Calculated properties

Compound, System, Functional, Remark, Result
ferroelectric Pca2_1 Hf0.5Zr0.5O2(001) film sandwiched between Mo(110) electrodes under short-circuit conditions, "8 cation layers thick, ordered alloy under -2% biaxial strain, bcc Mo strained to match the film, abrupt interfaces, single domain, polarization relative to cubic fluorite", TASK on r2SCAN+rVV10 geometries, the same calculation in r2SCAN+rVV10 missed its lab check; includes any change in the interface's bonding, electron barrier change ΔΦ_n upon polarization switching (away from the electrode minus toward it) -0.10 eV
N occupying the oxygen site in underdense a-InGaZnO4 (ρ = 5.53 g cm⁻³), "at an O site originally bonded to Ga at 1.88 Å, Zn at 1.99 Å, Ga at 2.02 Å, In at 2.31 Å", r2SCAN meta-GGA, "a learned potential made the glass; not checked against measurements, and a related check on crystals missed; a single hole may be bound too weakly; one site in one model", correlation energy U -0.58 eV
amorphous ternary oxide containing indium and zinc in a mole ratio of 5 to 1, "In atom (bonded to 6 O; 3.91 Å from the defect) (the higher in shift of 2 such) at an O vacancy holding two H (charge 0; as two H on metals; the missing O was bonded to 4 In and 1 Zn; nearest metals Zn at 1.7 Å, In at 2.4 Å, In at 2.6 Å, In at 2.7 Å and In at 2.7 Å)", r2SCAN meta-GGA, not checked against measurements; a learned potential made the glass; with the core hole its sign may differ, initial-state chemical shift of the In 1s binding energy from its mean in the defect-free film -0.17 eV; defect-induced initial-state shift in the In 1s binding energy of the same atom -0.04 eV
the gas-phase dissociative ionization e⁻ + TaCl3(OtBu) → TaCl2(OtBu)⁺ + Cl + 2 e⁻, -, r2SCAN-D4//ωB97X-D3(BJ), not checked against measurements, 0 K thermochemical limit for the reaction 10.94 eV
"hydroxylated monoclinic HfO2(-111), with 2.3 terminal OH and 2.3 bridging OH per nm²", "gain peak (mostly the O-C stretch of C bonded to Mo and O; the lower in wavenumber of 2 such) in the infrared difference spectrum (after less before, reacting groups only, field normal to the surface, 20 cm-1 line width) of the step Mo(CO)6 → Mo(CO)5* + CO, 1.3 nm² cell", r2SCAN+rVV10, such values missed their lab check in r2SCAN+rVV10; the product may have lower forms, harmonic normal-mode frequency 1880 cm-1
cleavage of the Si–Si bond in the Si cluster model Si(SiH3)(OH)2-SiH3 by HCl in water, "microsolvated by 3 additional H2O, c(preassociated etchant) = 1 mol/L, direct path without an adduct", PBE0-D3(BJ)/SMD//B3LYP-D4, this method missed its lab check; the change with temperature is unreliable, decadic logarithm of the Eyring–Polanyi rate per bond in s⁻¹ at 80 °C with the pre-formed etchant complex at 1 mol dm⁻³ -4.5
free pair of neutral manganese and iodine atoms, "lowest-energy electronic solution found, vs. two non-interacting atoms", scalar-relativistic CCSD(T), not checked against measurements, interaction energy at a separation of 0.5 Å 2072.1 eV; interaction energy at a separation of 0.6 Å 1118.3 eV; interaction energy at a separation of 0.7 Å 656.3 eV; interaction energy at a separation of 0.8 Å 410.9 eV; interaction energy at a separation of 0.9 Å 266.5 eV; interaction energy at a separation of 1 Å 174.1 eV
gaseous ZrEt4, -, PBE0-D3(BJ), -, distance from the central Zr to the ligand C atom 2.226 Å; IAO charge on the central Zr 1.46 e; Bader partial charge on the Zr centre 2.18 e
α-cristobalite SiO2(101) with 4.9 single silanols per nm², "C atom (in C2H6NSi; bonded to 2 H, N and Si) of the adsorbed product of the step O-SiH(NMe2)2* → O-SiH(NMeCH2)* + HNMe2 (earlier: SiH(NMe2)3 binds at O-H and loses NMe2 as HNMe2), coverage 0.61 per nm²", HSE06 ΔSCF on r2SCAN+rVV10 geometries, not checked against measurements; the product may have lower forms, shift in carbon 1s binding energy from that of carbon bonded to 3 H and N in tris(dimethylamino)silane vapour -0.36 eV
"NH2/NH-terminated amorphous Si3N4 (4.3 NH2/nm², 4.3 NH/nm²)", "reaction C3H4F3S* → C3H3F3 + S* + H* at a full inhibitor layer of CF3C2H4SH (bound by CF3C2H4SH + NH2* → C3H4SF3* + NH3; 3.4 per nm²), slab cell with a surface area of 1.16 nm²", transition-state theory on ωB97M-V//r2SCAN+rVV10, r2SCAN+rVV10 missed its lab check on layers' densities and losses; its edge-sharing tetrahedra may be unusually reactive; one patch of a glass that a learned potential made; the slab has a lower form, "Arrhenius parameter E_a for the forward rate constant at 250 °C 2.23 eV; base-10 logarithm of the forward rate constant in s⁻¹ at 250 °C -8.5; log10 k_r (reverse reaction, k_r in s⁻¹) at 250 °C 0.2; E_a,des of the gaseous product at 250 °C (Arrhenius) 0.40 eV; decadic logarithm of the rate constant for release of the gaseous product from the surface in s⁻¹ at 250 °C 12.3"
AlN(0001) with three NH2 and one NH3 per four surface Al atoms, "reaction N-H* + MoO2Br2 → N-MoO2Br* + HBr, lateral cell area 1.00 nm², under 10 Pa of gas", transition-state theory on optB88-vdW//r2SCAN+rVV10, not checked against measurements; the adsorbed by-product has given its proton to another atom; the polar slab has an unscreened field, "E_a,des of the gaseous product at 250 °C (Arrhenius) 0.45 eV; decadic logarithm of the rate constant for release of the gaseous product from the surface in s⁻¹ at 250 °C 11.5"
the Σ3 (55-4)/(-1-18)[1-10] asymmetric tilt grain boundary in fcc Al, -, r2SCAN meta-GGA, not checked against measurements, ideal work of separation 1.59 J m⁻²
the reaction AlCl2I* → AlClI* + Cl* on Al-terminated γ-TiAl(110), -, harmonic transition-state theory on r2SCAN+rVV10//rev-vdW-DF2, the same calculation in rev-vdW-DF2 missed its lab check on barriers; the slab's lower magnetic state isn't used, "log10 of the forward rate constant in s⁻¹ at 200 °C 10.4; log10 of the forward rate constant in s⁻¹ at 300 °C 10.8; log10 of the forward rate constant in s⁻¹ at 400 °C 11.1; log10 k_b (s⁻¹ per site, unit coverages) at 300 °C 11.7; log10 of the reactive sticking probability at 300 °C 0.0"
splitting of chemisorbed CH3C(CH2)CH3 into adsorbed CH3C(CH)CH3 and a hydrogen adatom on Si-terminated TaSi2(10-12), -, RPBE//rev-vdW-DF2, -, E_TS relative to the gas-phase reactant 0.90 eV
clean Si–Co–Si-terminated CoSi2(111), "etch step SF6(g) → 3 F (each on 1 Si) + SF3 (near the surface, with no covalent bond to it), where the SF3 is held as a cation (SF6 breaking its S-F bond), A = 1.10 nm² per surface cell", rev-vdW-DF2//r2SCAN+rVV10, not checked against measurements, ΔE_ads before reaction (negative if bound) -0.17 eV; reaction energy relative to the separated reactants -4.27 eV
amorphous In-Zn oxide (In:Zn = 2:1), "O atom (bonded to 2 In and 2 Zn; 3.46 Å from the defect) at interstitial H (charge -1; as a hydroxyl; nearest metals Zn at 2.2 Å, In at 2.6 Å, Zn at 2.9 Å, In at 3.1 Å and In at 3.1 Å)", r2SCAN meta-GGA, "not checked against measurements; a learned potential made the glass; the structure isn't a minimum in HSE06; it may ionize in a larger cell; metals trap two of the electrons, and in HSE06 such forms are almost never as stable as charge +1; includes a lasting rearrangement of the glass; without the cell's charged background, about 0.2 eV higher per unit of positive charge; with the core hole its sign may differ", initial-state chemical shift of the O 1s binding energy from its mean in the defect-free film 0.27 eV; defect-induced initial-state shift in the O 1s binding energy of the same atom 0.19 eV